orthorhombic yttrium orthotantalate (Cmc2₁) by HSE06+BSE -> lowest direct exciton binding energy 0.489 eV, lowest optically allowed excitonic transition energy 4.828 eV, n at 589 nm including e–h interaction 2.210
tetragonal Ge1 O4 Ti1 (I4̄), -0.75% biaxial strain in the (001) plane by HSE06+BSE -> lowest direct exciton binding energy 2.241 eV, lowest optically allowed excitonic transition energy 4.386 eV, n at 589 nm including e–h interaction 1.739
orthorhombic silicon(IV) fluoride (Fdd2) by HSE06+BSE -> lowest direct exciton binding energy 3.438 eV, lowest optically allowed excitonic transition energy 7.644 eV, n at 589 nm including e–h interaction 1.365
Föppl-structure dilithium peroxide by HSE06+BSE -> lowest direct exciton binding energy 2.566 eV, lowest optically allowed excitonic transition energy 3.897 eV